Simulation summary

When filled skutterudite LaFe4Sb12 (+0.75% biaxial strain parallel to (111)) is calculated with GGA-PBE, the total magnetic moment per atom is 0.06 μB/atom.

We ran LDA on FeNiO2 (#10) and found that its total magnetic moment per atom is 0.00 μB/atom.

When EuScAl8 (#12) (-1.5% [010] uniaxial strain) is calculated with LDA, the total magnetic moment per atom is 0.68 μB/atom.

When CuFeSeTe (#160) is calculated with GGA-PBE, the total magnetic moment per atom is 0.72 μB/atom.

When NiAs-type CrSb is calculated with GGA-PBEsol, the total magnetic moment per atom is 1.31 μB/atom.

When spinel CoRh2O4 (6 GPa) is calculated with RPBE+U, the total magnetic moment per atom is 0.43 μB/atom.

When BiFeO3 (perovskite) is measured, the saturation moment per atom is 0.01 μB (in a saturating field, 5 K, weak ferromagnetism of canted antiferromagnet, epitaxial film, SQUID magnetometry). When rhombohedral BiFeO3 (#161) (+3% biaxial strain parallel to (0001)) is calculated with GGA-PBEsol, the total magnetic moment per atom is 0.00 μB/atom.

We ran LDA on Mg4Ir10CoNiB4 (#83) and found that its total magnetic moment per atom is 0.11 μB/atom.

When TiIn (Pm-3m) (on the lattice of HfIn) is calculated with GGA-PBE, the total magnetic moment per atom is 0.47 μB/atom.

When Cd2MnO4 (#69) (5 GPa) is calculated with revPBE, the total magnetic moment per atom is 0.00 μB/atom.

When layered LiNiO2 (R-3m) (+3.6% biaxial strain in the (0001) plane, other dimensions held) is calculated with GGA-PBE, the total magnetic moment per atom is 0.25 μB/atom.

We ran r²SCAN on MoVSe4 (#187) and found that its total magnetic moment per atom is 0.16 μB/atom.

Experimentally, MnAu2Al (Fm-3m) has a saturation moment per atom of 0.775 μB. We ran r²SCAN on MnAu2Al (#225) and found that its total magnetic moment per atom is 1.01 μB/atom.

We ran GGA-PBE on MnS (#119) (-0.75% biaxial strain parallel to (001)) and found that its total magnetic moment per atom is 0.00 μB/atom.

When BiMn2ScO6 (R3) (-2.4% biaxial strain in the (0001) plane, other dimensions held) is calculated with LDA, the total magnetic moment per atom is 0.80 μB/atom.

When Ca2FeVO6 (#12) is calculated with r²SCAN, the total magnetic moment per atom is 0.00 μB/atom.

We ran HSE03 on AgNdO2 (I41/amd) and found that its total magnetic moment per atom is 0.75 μB/atom.

When MnCoSn2 (Fm-3m) (-2.4% biaxial strain in the (111) plane, other dimensions held) is calculated with WC (remark: not the ground state), the total magnetic moment per atom is 0.08 μB/atom.

We ran GGA-PBEsol on MnFe4Co2Ni3 (#99) (cell parameters taken from MnFe4Pd2Ni3) and found that its total magnetic moment per atom is 1.96 μB/atom.

When SrFe2ZrO6 (P4/mmm) (at 3 GPa) is calculated with r²SCAN, the total magnetic moment per atom is 0.51 μB/atom.

When FeMn2CSn (#123) is calculated with GGA-PBEsol, the total magnetic moment per atom is 0.57 μB/atom.

When RuNiPt2 (#123) is calculated with GGA-PBEsol, the total magnetic moment per atom is 0.12 μB/atom.

Measurements on unstrained Fe2O3 (γ) find a saturation moment per atom of 0.48 μB (0 K). When Fe2O3 (#167) (-4.5% biaxial strain parallel to (0001)) is calculated with PBE+U, the total magnetic moment per atom is 1.01 μB/atom.

When TiCo2Sn (Fm-3m) is measured, the saturation moment per atom is 0.5 μB (L2_1 Heusler). When Heusler TiCo2Sn is calculated with LDA (VWN) (remark: doubtful: the smearing may have much effect on the result), the total magnetic moment per atom is 0.40 μB/atom.